Simulation summary

Ag1 La1 Ni4 in #216 by PBEsol -> B0 141 GPa
BaLaPd2P2 in P-3m1 by PBEsol -> B0 91 GPa
S1 Te2 Zn3 in #36 by PBEsol -> B0 58 GPa
Cd2 S2 Se1 Te1 Zn2 in #8 by PET-OMat-S (machine-learned potential) -> B0 50 GPa
AlNbO4 in F-43m by PBEsol -> B0 95 GPa
Ba3 O9 Sn2 Zr1 in #164 by PBEsol -> B0 156 GPa
Rb1 Zn5 in #191 by PBEsol -> B0 41 GPa
Ac1 Ga1 O4 Sr1 in #107 by PBEsol -> B0 146 GPa
Co5 Fe1 Te6 in #148 by PBEsol -> B0 137 GPa
Ga1 N1 Ti2 in #166 by PBEsol -> B0 168 GPa [measured: Ga1 N1 Ti2 (MAX 211): bulk modulus = 189 GPa (anvil cell compression)]
Be1 Te2 Zn1 in #156 by optPBE-vdW -> B0 48 GPa
Bi3 K4 Pb2 Sb1 in #8 by PET-MAD-S 1.6 (machine-learned potential) -> B0 13 GPa
ZnNi2Ga in P4/mmm by PBEsol -> B0 173 GPa
Ag1 Au1 F6 in #149 by LDA -> B0 58 GPa
KRb2CuO2 in I4/mmm by SevenNet-l3i5 (machine-learned potential) -> B0 30 GPa
Ge1 Si5 Sn6 in #8 by MACE-MPA-0 (machine-learned potential) -> B0 60 GPa
As1 Ga6 P2 Sb3 in #12 by PET-OMAD-S (machine-learned potential) -> B0 68 GPa
Ca3 O4 Pt1 in #139 by PBEsol -> B0 118 GPa
La2 Sb2 Si1 Sn3 in #69 by PBEsol -> B0 66 GPa
Hf1 Nb1 P2 in #160 by MACE-MPA-0 (machine-learned potential) -> B0 127 GPa
CsTaO3 in Cmmm by PBEsol -> B0 143 GPa
Ag1 Mo5 Ru1 Ti1 in #25 by PBEsol -> B0 243 GPa
Ag2 Cu6 Ge1 in #44 by PBEsol -> B0 142 GPa
Hf2 Mg3 Ni6 Zr1 in #71 by PET-OMat-S (machine-learned potential) -> B0 123 GPa